Calculated properties

Ga$_2$InZn$_2$ (space group I4/mmm, #139); DFT-r2SCAN; CIELAB lightness 94; CIE 1976 a* coordinate 0.00; CIE 1976 b* coordinate 0.00; C*$_{ab}$ 0.00
C10H8CoN2O6V2 (space group P-1); r2SCAN+rVV10; electron effective mass at 19° from the normal to the bc plane 5.3 m_0; effective mass of electrons at an angle of 15° to the crystallographic b axis 17 m_0
P (space group P$\bar{3}$m1, #164); r2SCAN+rVV10; number of 3p electrons per phosphorus atom in filled states 3.2; mean energy of the filled phosphorus 3p states measured from the valence band edge -4.70 eV
C$_{18}$H$_{12}$Br$_2$ (space group P2$_1$/c, #14); r2SCAN+rVV10; bromine electric field gradient (V$_{zz}$) 72.4 ×10²¹ V/m²; Br quadrupolar asymmetry parameter η$_Q$ 0.10; magnitude of the Br quadrupole coupling constant 541 MHz; highest nuclear quadrupole resonance frequency of bromine 271 MHz
rock-salt TiC (space group Fm-3m); DFT-r2SCAN; reflectivity at 450 nm 46 %; reflectivity at 550 nm 46 %; reflectivity at 633 nm 48 %; reflectivity at 650 nm 48 %
GdAu2(SO4)4 (space group C2/m); DFT-r2SCAN; E$_f$ -1.4 eV atom⁻¹
LaO$_6$RuSrZn (space group Pc, #7); DFT-r2SCAN; number of 5d electrons per lanthanum atom in filled states 1.2; mean energy of the filled lanthanum 5d states measured from the valence band edge -3.16 eV; number of 4f electrons per lanthanum atom in filled states 0.2; mean energy of the filled lanthanum 4f states measured from the valence band edge -2.18 eV; number of 3d electrons per zinc atom in filled states 9.9; mean energy of the filled zinc 3d states measured from the valence band edge -4.85 eV
AgGa$_2$Y$_3$ (space group P$\bar{3}$m1, #164); DFT-r2SCAN; DOS(E$_F$) 0.54 per eV per atom